DFT results

* 3C-silicon carbide, chromium interstitial (Cr_i): DD-RSH-CAM d_min(Cr–C), q = +3 1.91 Å, d_min(Cr–C), q = +2 1.93 Å, d_min(Cr–C), q = +1 1.98 Å